First-principles data

Formula & Space group & System & Theory & Remark & Result \\
\hline
beta-gallium sesquioxide & - & substitutional P impurity at the Ga site, 4i Wyckoff site, 4 O neighbours, mean distance 1.85 Å, chemical potentials set to the elemental phases & HSE06 & not checked against measurements & midgap formation energy -2.03 eV; q minimizing the formation energy E_f(q) at E_F = E_g/2 above the VBM 2 e; formation energy E_f of the defect with charge +2 for a Fermi level at the top of the valence band -6.25 eV \\
bare Ir(111) & - & Sn atom (in C6H18N3Sn; bonded to 3 N, and to Ir of the surface) of reacted Sn(NMe2)4 (split into C6H18N3Sn (on Ir) and C2H6N (on Ir)), coverage 0.98 per nm² & r2SCAN on r2SCAN+rVV10 geometries & other products may be lower & ground-state QTAIM charge of Sn 1.60 e; final-state partial charge on Sn from Bader analysis, including the charge of the core hole 1.67 e; adsorbate Bader electron gain in the core-hole state (overstates charge transfer) 0.89 \\
tungsten silicide & I4/mmm & (110) stacking fault, fault vector 1/4[1-11] & LDA on r2SCAN geometries & the same calculation in r2SCAN missed its lab check & planar fault energy 475 mJ/m² \\
amorphous indium gallium oxide with an atomic In:Ga ratio of 1:2 & - & H atom (neighbours Ga at 1.58 Å (which has 3 O), In at 2.20 Å (5 O); nearest O at 2.69 and 2.73 Å) at an O vacancy holding one H (charge 0; as H on metal; the missing O was bonded to 2 In and 1 Ga; nearest metals Ga at 1.6 Å, In at 2.2 Å, In at 2.7 Å, Ga at 3.1 Å and Ga at 3.4 Å) & LAK on r2SCAN geometries & a learned potential made the glass; this form is never the stable one in HSE06 & s-projected atomic spin population (PAW sphere) 0.008 electrons \\
single ruthenium adatom on a bare MgO(100) surface & - & - & r2SCAN+rVV10 & this method missed its lab check on barriers; assumes that the spin changes freely along the path & lowest-barrier direction's hop activation energy 0.307 eV \\
a-HfO₂ (6.7 OH/nm²) & - & dichlorobis(cyclopentadienyl)hafnium adsorbed on a full inhibitor layer of (dimethylamino)trimethylsilane (bound by SiMe3(NMe2) + H* → SiC3H9* + C2H7N; 2.5 per nm²), less one molecule per cell,, 1.19 nm² surface unit cell & transition-state theory on r2SCAN+rVV10 & not checked against measurements; one patch of a glass that a learned potential made; with estimated vibrations & Arrhenius activation energy E_a,des for desorption of the intact molecule, T = 250 °C 0.95 eV; log10 of the prefactor of molecular desorption in s⁻¹ at 250 °C 17.6; 150 °C rate constant for desorption as the intact molecule, as log10(k/s⁻¹) 6.3; 250 °C rate constant for desorption as the intact molecule, as log10(k/s⁻¹) 8.5; 350 °C rate constant for desorption as the intact molecule, as log10(k/s⁻¹) 10.0 \\
CuSe2 & Pa-3 & r2SCAN structure & r2SCAN + SOC + Boltzmann transport with a constant mean free path & not checked against measurements & three-axis average of the transverse orbital MR at a field-mean free path product of 100 T nm 0.81 %; three-axis average of the transverse orbital MR at a field-mean free path product of 1000 T nm 25 %; longitudinal orbital MR ratio [ρ(B) − ρ(0)]/ρ(0) at Bℓ = 100 T nm, three-axis mean 0.27 %; longitudinal orbital MR ratio [ρ(B) − ρ(0)]/ρ(0) at Bℓ = 1000 T nm, three-axis mean 4.6 % \\
NbSi2 & P6422 & (10-12) surface, outer planes as cut: Si2/Si/NbSi/Nb at depths of 0.0/0.5/0.9/1.3 Å & r2SCAN+rVV10//rev-vdW-DF2 & not checked against measurements & surface energy γ (at mid-range chemical potentials) 2.23 J/m^2 \\
bare Ru(0001) & - & reaction Ti(NMe2)4 → C8H23N4Ti* + H* (by C-H scission; Ti(NMe2)4 = tetrakis(dimethylamido)titanium) at a full inhibitor layer of acetic acid (bound by AcOH → C2H3O2* + ½ H2; 7.6 per nm²), less one molecule per cell,, 1.57 nm² cell, gas at 10 Pa & transition-state theory on r2SCAN+rVV10 & not checked against measurements; with estimated vibrations & activation energy of the reaction from the adsorbed state, from the local Arrhenius slope at 250 °C 1.00 eV; base-10 logarithm of the Arrhenius A factor for reaction from the adsorbed precursor state in s⁻¹ at 250 °C 8.1; log10 of the surface reaction rate constant relative to the adsorbed state, k in s⁻¹, T = 250 °C -1.5; log10 γ (γ = reaction probability per collision) at 250 °C -15.8 \\
clean Co(0001) & - & Mo(C6H6)2 adsorbed, in-plane cell area 0.84 nm², pressure of the gas 10 Pa & transition-state theory on r2SCAN+rVV10 & a structure isn't fully relaxed; crowded by its periodic images; the adsorbed molecule has a nearly broken bond & log10(equilibrium coverage) of the molecularly adsorbed species at 250 °C, as a fraction of sites and with reactions neglected 0.0 \\
hydroxylated monoclinic ZrO₂(-111) surface (4.5 bridging OH/nm²) & - & C atom (in C6H17N2OZr; bonded to 2 H, N and C; one of 2 alike) of the adsorbed product of the step O-Zr(NEtMe)3* + H2O → O-Zr(NEtMe)2(OH)* + HNEtMe (earlier: Zr(NEtMe)4 binds at O-H and loses NEtMe as HNEtMe), 0.75 nm⁻² coverage & r2SCAN ΔSCF on r2SCAN+rVV10 geometries & not checked against measurements; the product may have lower forms & core-level C 1s binding-energy shift (relative to C bonded to 2 H, N and C in gaseous Zr(NEtMe)4) -0.30 eV; initial-state part of the C 1s shift (relative to C bonded to 2 H, N and C in gaseous Zr(NEtMe)4) 0.39 eV; final-state (screening) part of the C 1s shift (relative to C bonded to 2 H, N and C in gaseous Zr(NEtMe)4) -0.69 eV \\
bare Mo(110) & - & reaction MoCl5 → MoCl4* + Cl* at a full inhibitor layer of trimethoxy(propyl)silane (bound by Si(nPr)(OMe)3 → SiC5H13O2* + CH2O* + ½ H2; 2.0 per nm²), less one molecule per cell,, 1.54 nm² cell, gas at 10 Pa & transition-state theory on rev-vdW-DF2//r2SCAN+rVV10 & not checked against measurements; its electronic state is in doubt; the product can fall back, so it assumes a further step that takes 1 s; with estimated vibrations & log10 of net reaction events per site per second at 250 °C, disregarding competing reactions -1.4; log10 of net reaction events per site per second at 400 °C, disregarding competing reactions -1.1; log10 of net reaction events per site per second at 550 °C, disregarding competing reactions -0.9 \\
polar orthorhombic (Pca21) HfO2 with Ca on 3.12% of the cation sites and compensating vacancies on 1.56% of the O sites & - & (001) film at -1% biaxial strain, one quasi-random Hf31CaO63 cell, lowest unconstrained path found for polarization reversal in 32 formula units & r²SCAN & not checked against measurements; the path passes a structure below both polar states & ferroelectric switching barrier 32.3 meV per formula unit \\
amorphous Si₃N₄, surface groups: 4.3 NH₂/nm² + 4.3 NH/nm² & - & reaction [C2H3O2]* + HfCp2Cl2 → Cl* + [C2H3O2]Hf(C5H5)2Cl (HfCp2Cl2 = dichlorobis(cyclopentadienyl)hafnium) at a full inhibitor layer of acetic acid (bound by AcOH + NH2* → C2H3O2* + NH3; 4.3 per nm²), 1.16 nm² surface unit cell & ωB97M-V//r2SCAN+rVV10 & not checked against measurements; from a constrained structure, not a true saddle; its edge-sharing tetrahedra may be unusually reactive; one patch of a glass that a learned potential made; the slab has a lower form & E_TS relative to the separated reactants 1.37 eV; activation barrier relative to the adsorbed state 2.46 eV \\
substitutional copper on an zirconium site in a-Ni₅₀Zr₅₀ & - & average over sites & RPBE on r2SCAN geometries & not checked against measurements; a learned potential made the glass; only 1 site gave a value; sites were chosen for an easy hop of the host's atom & impurity–vacancy binding energy with a neighboring V_Zr (positive values mean attraction) -0.17 eV; barrier to jump into a neighbouring Zr vacancy 0.41 eV \\
a-InGaZnO (In:Ga:Zn = 2:1:1) & - & O atom (bonded to 3 In and 1 Ga; 2.73 Å from the defect) at an O vacancy (charge 0; the missing O was bonded to 1 In and 2 Ga; nearest metals Ga at 1.6 Å, Ga at 1.6 Å, In at 2.1 Å, Zn at 3.2 Å and In at 3.2 Å) & HSE06 on r2SCAN geometries & such values missed their lab check; a learned potential made the glass & nuclear quadrupole coupling constant C_Q of ¹⁷O -3.47 MHz \\